DFT results

| formula | symmetry | system | method | remark | substitution energy E_sub [eV] |
|---|---|---|---|---|---|
| zinc-blende indium monoarsenide | - | Pt_In, 1 in every 16 substituted | DFT-r2SCAN | - | 1.83 |
| Sc₅HfCu₄ | P4/mmm | Zr_Hf, 1 in every 4 substituted | DFT-PBEsol | - | -0.10 |
| monoclinic digallium trisulfide | - | Ta_Ga (site 2 of 2), 1 in every 12 substituted | r2SCAN+D3(BJ)-ATM | doubtful: it includes the strain energy of another functional's geometry | 1.45 |
| CaYNi4Si4 | Cmmm | Au substituting for Ni, 1 in 12 | DFT-HSE06 | - | 0.74 |
| ordered VCl₁.₅Br₁.₅ | P6̄2m | Mg_V, 1 in every 6 substituted | DFT (LDA) | doubtful: it includes the strain energy of another functional's geometry | -1.09 |
| Ca₃Sn₂O₇ | Cmc2₁ | S_O (next to 2 Ca and 2 Sn), 1 in every 14 substituted | DFT-HSE06 | - | 3.31 |
| Ti₃Rh₂In₃ | P6̄2m | Nb_Ti, 1 in every 9 substituted | MACE-MPA-0 (machine-learned potential) | - | 0.70 |
| Cu₃AsS₄ | P4̄3m | Ti_Cu, 1 in every 12 substituted | DFT-r2SCAN | - | -2.46 |
| Mg₂Pb₄S₃Se₃ | P1 | Cl_S (site 2 of 3), 1 in every 6 substituted | PET-OMat-S (machine-learned potential) | - | -0.51 |
| Pt₅PdZn₂ | Pbam | Hg_Zn, 1 in every 8 substituted | DFT-r2SCAN | - | 1.53 |
| ferroelectric lithium metaniobate | R3c | Sn_Li, 1 in every 8 substituted | DFT-r2SCAN | - | 5.10 |
| scheelite-type barium molybdate(VI) | - | Ni_Mo, 1 in every 4 substituted | r2SCAN+rVV10 | - | 10.24 |
| Ba₂ZnAs₂ | C2/c | Au_Zn, 1 in every 6 substituted | SevenNet-0+D3(BJ) (machine-learned potential) | - | 0.50 |
| Föppl-structure dilithium peroxide | - | Re_Li (site 1 of 2), 1 in every 16 substituted | DFT-PBEsol | doubtful: two programs disagree under PBEsol | -3.71 |
| RuIrCu2Al8 | C222 | Zn substituting for Al (next to 11 Al, 2 Cu, 1 Ir and 1 Ru), 1 in 24 | DFT-HSE06 | - | 0.59 |
| ordered Sr₀.₁₂₅Ca₀.₈₇₅ | Fm3̄m | La_Sr, 1 in every 4 substituted | DFT-r2SCAN | - | 0.31 |
| Ti2AlC | R3m | Zr substituting for Ti (site 1 of 2), 1 in 14 | DFT (LDA) | doubtful: it includes the strain energy of another functional's geometry | 0.45 |
| InGaS₂Se | Cm | As_S (next to 1 Ga and 2 In), 1 in every 12 substituted | r2SCAN+SOC | doubtful: it includes the strain energy of another functional's geometry | 1.56 |
| Ba2Mg6Ga3 | P31m | Si substituting for Ga, 1 in 9 | DFT-r2SCAN | - | -0.20 |
| Pb₂TiNbO₆ | P4/mmm | Bi_Pb, 1 in every 8 substituted | DFT-r2SCAN | - | 2.02 |
| lutetium vanadate | C2/c | Au_Lu, 1 in every 4 substituted | r2SCAN+D3(BJ)-ATM | - | 12.22 |
| ilmenite zinc tin trioxide | - | Sc_Zn, 1 in every 8 substituted | optB88-vdW | doubtful: it includes the strain energy of another functional's geometry | -4.69 |
| CaPtAl | P4/nmm | Hf_Ca, 1 in every 8 substituted | DFT-HSE06 | doubtful: it includes the strain energy of another functional's geometry | 0.72 |
| YCu₃Se₃ | R3̄ | Mg_Cu, 1 in every 12 substituted | DFT-PBEsol | - | -0.13 |